DFT results

Sr4Sc4In3Ga (space group I4mm), -1% uniaxial strain along [110] by optPBE-vdW → volume 31.3 Å³ per atom
YCdCsF6 (space group P312) by DFT-PBEsol (remark: doubtful) → hole mass (harmonic mean over directions) 6.107 m_e
Y4AsS3 (space group I4/mmm) by BEEF-vdW → density of states within about 0.2 eV of the Fermi level 0.421 states/eV per atom
AlCuNiNb (space group F-43m) by DFT-PBEsol → bulk modulus 183 GPa
Al2GaScN4 (space group P3m1), +1% uniaxial strain parallel to [0001] by PET-OMat-S (machine-learned potential) → mean lattice thermal conductivity at 300 K 66.66 W/(m K), lattice thermal conductivity across the c axis at 300 K 84.44 W/(m K), lattice thermal conductivity along the c axis at 300 K 31.09 W/(m K), mean lattice thermal conductivity at 300 K with a single isotope of each element 68.07 W/(m K)
Al4HgAs4Se (space group R3m) by DFT (r2SCAN) → lowest optical phonon at the zone centre (negative if imaginary) 24.68 cm⁻¹
W4Nb (space group I4/m) by SG4 → volume 16.0 Å³ per atom
RhWV2 (space group P4/mmm) by rSCAN → volume 14.0 Å³ per atom